GGA-PBEsol run on LaRhAsO(100) [P4/nmm], 4.1 Å film finished: surface energy = 1.12 J/m²
SG4 run on Y₂Ni₄GeSb₃ [C222] finished: density of states within about 0.4 eV of the Fermi level = 0.459 states/eV per atom